DFT results

Task: estimate the rev-vdW-DF2 result for Mn2CoZn (P4mm, No. 99) ((100) biaxial strain, ε = +1.5%).
Answer: DOS near E_F (about ±0.2 eV) 1.155 states/eV per atom, Fermi velocity averaged over the Fermi surface 1.624 10⁵ m/s, spin polarization near E_F 7.68 % and largest local magnetic moment (spin contribution) 3.269 μB

Task: estimate the r2SCAN result for Mo2WB6 (R-3m, No. 166).
Answer: DOS near E_F (about ±0.2 eV) 0.329 states/eV per atom

Q: What does PBEsol give for NbW3 (Immm, No. 71) (at 8 GPa)?
A: The DOS near E_F (about ±0.2 eV) is 0.385 states/eV per atom and the Fermi velocity averaged over the Fermi surface is 8.032 10⁵ m/s.

Q: What does r2SCAN give for L21 ScCu2In ((001) biaxial strain, ε = -1%)?
A: The DOS near E_F (about ±0.2 eV) is 0.347 states/eV per atom, the Fermi velocity averaged over the Fermi surface is 6.199 10⁵ m/s, the E_strain is 1.423 meV/atom and the average in-plane normal stress (+ tensile, − compressive) is -1.348 GPa.

Task: estimate the v2-sregTM result for La2SnTe (R-3m).
Answer: DOS near E_F (about ±0.2 eV) 0.320 states/eV per atom and Fermi velocity averaged over the Fermi surface 3.658 10⁵ m/s

Q: What does rSCAN give for Fe3In (Pm-3m, No. 221)?
A: The DOS near E_F (about ±0.2 eV) is 0.569 states/eV per atom, the Fermi velocity averaged over the Fermi surface is 3.987 10⁵ m/s, the spin polarization near E_F is -36.33 % and the largest local magnetic moment (spin contribution) is 2.685 μB.

Q: What does LAK give for Ti2AgNiAl2 (P-6m2, No. 187)?
A: The DOS near E_F (about ±0.2 eV) is 0.902 states/eV per atom.

Task: estimate the HSE06 result for Sc2HfAlN (P4/mmm, No. 123) (using the Sc2TiAlN cell parameters).
Answer: DOS near E_F (about ±0.2 eV) 0.432 states/eV per atom

Task: estimate the r2SCAN result for MoCu5 (Cmmm) (on the lattice of MoNi5).
Answer: DOS near E_F (about ±0.2 eV) 0.845 states/eV per atom

Q: What does LDA give for Pt2CuAl (I4/mmm)?
A: The DOS near E_F (about ±0.2 eV) is 0.238 states/eV per atom, the Fermi velocity averaged over the Fermi surface is 9.682 10⁵ m/s and the E − E(P4/mmm) is -3.83 meV/atom.

Task: estimate the TPSS result for Sc2PdAg (Fm-3m, No. 225).
Answer: DOS near E_F (about ±0.2 eV) 0.809 states/eV per atom and Fermi velocity averaged over the Fermi surface 4.755 10⁵ m/s

Task: estimate the HSE06 result for MgRuGa (Pmmm, No. 47) (biaxially strained by +2.4% in the (100) plane, cell otherwise fixed).
Answer: DOS near E_F (about ±0.2 eV) 0.390 states/eV per atom, Fermi velocity averaged over the Fermi surface 6.492 10⁵ m/s, E_strain 14.18 meV/atom and average in-plane normal stress (+ tensile, − compressive) 4.937 GPa